Crystal, Space group, System, Method, Remark, Result
Au7Li, I4/mmm, -, DFT-PBEsol, -, bulk modulus B0 150 GPa
Mg3Cd2ZnS6, P3m1, -, DFT-HSE06, -, electron band mass 0.25 m_0
AgGaGeSe4, I-4, -, MACE-MPA-0 (machine-learned potential), without LO-TO splitting, highest-frequency Γ mode without LO–TO splitting 240 cm⁻¹
Cu2IrAl3, P4/mmm, -, DFT-r2SCAN, -, volumetric mass density 8.461 g/cm³; mean distance to the closest neighbouring atom 2.567 Å; a-axis length 3.002 Å; lattice parameter c 8.718 Å; average of the 14 shortest interatomic distances from the Ir site 2.757 Å
AgAsF4, P4/mmm, -, DFT-HSE06, doubtful, orientationally averaged effective hole mass (harmonic average) 5.084 m_0
Hf2CrZn, P4/mmm, -, DFT-r2SCAN, -, θD^el 270.7 K
ZnPtSn, F-43m, -, AM05, -, "near-Fermi-level density of states (DOS, window half-width ≈ 0.2 eV) 0.382 states/eV per atom; mean Fermi speed 10.83 10⁵ m/s"
V3MnGa2C2, P-3m1, ordered P-3m1 structure with 17% unlike-atom pairs, DFT-r2SCAN, -, V/N 11.8 Å³/atom
WMo3, P2/m, -, PET-OMat-S (machine-learned potential), -, Voigt–Reuss–Hill shear modulus 120.2 GPa; modulus of elasticity (Hill average) 312.2 GPa; Poisson's ratio (Hill) 0.299; polycrystalline longitudinal sound velocity 5.834 km/s; transverse sound velocity vt of the polycrystalline aggregate 3.122 km/s; θD^el 413.0 K
Fe2NiPd, P4/mmm, -, PBEsol+DMFT, -, maximum long-time d-shell magnetic moment in the paramagnetic phase 2.438 μB; max. instantaneous d moment 2.702 μB
C4H6, C2/m, biaxially strained by -2.25% in the (001) plane, rVV10, -, E_strained − E_unstrained 0.552 meV atom⁻¹; mean in-plane normal stress in the tension-positive convention -0.441 GPa
PF3, P63, at 4 GPa, HSE06+BSE, -, binding energy of the first direct exciton 2.014 eV; lowest dipole-allowed exciton energy 5.495 eV; 589 nm refractive index with excitonic contributions included 1.656